Simulation summary

1. KLaO2 [P63/mmc], neutral K vacancy, 32-atom cell: HSE06 (remark: doubtful: the k-mesh, or the interpolation on it, may be too coarse) theoretical widest gap near the Fermi level 4.918 eV
2. manganese carbonate [P2/c, monoclinic]: HISS (remark: not the ground state) theoretical widest gap near the Fermi level 5.983 eV, theoretical gap between filled and empty levels 5.983 eV, largest spin moment on one atom 4.495 μB [experiment: MnCO3 (calcite, R-3c): ordered moment = 5 μB (for Mn)]
3. Bi<sub>2</sub>Sb<sub>4</sub>SeTe<sub>8</sub>, neutral antisite Te on the Bi sublattice (Te<sub>Bi</sub>) (next to 2 Se and 4 Te) in a sheet, 30-atom supercell: PBEsol (remark: doubtful) theoretical widest gap near the Fermi level 0.291 eV
4. tetragonal AgCu<sub>2</sub>VSe<sub>4</sub> (silver copper vanadium selenide) [P-42m]: r2SCAN+rVV10 theoretical widest gap near the Fermi level 0.844 eV, theoretical gap between filled and empty levels 0.844 eV